Simulation summary

Formula; System; Method; Remark; E_ads of both molecules co-adsorbed before reaction, negative when bound [eV]; Energy change on going from infinitely separated reactants to surface-bound products, before any desorb [eV]
α-cristobalite SiO2(101) at a hydroxyl coverage of 4.9 nm⁻² (one OH per silanol Si); reaction O-H* + GeCl4 + NH3 → O-GeCl3* + NH3·HCl (first ligand exchange), 1.63 nm² cell; HSE06-D3(BJ)//r2SCAN+rVV10 with a ωB97M-V cluster correction; not checked against measurements; -1.20; -1.79